Calculated properties

| Formula | Case | Method | Remark | Binding energy (positive if bound) relative to interstitial F 3.4 Å into the monoclinic HfO2 (Fermi level at the VBM of monoclinic HfO2) [eV] | Binding energy (positive if bound) relative to interstitial F 3.4 Å into the monoclinic HfO2 (Fermi level at mid-gap of monoclinic HfO2) [eV] |
|---|---|---|---|---|---|
| F-decorated V_O near the interface between the (001) face of monoclinic HfO₂ and amorphous SiO₂ | within monoclinic HfO₂, 0.7 Å away from interface no. 1 | r2SCAN | one site in one model; not checked against measurements | 3.43 | 3.43 |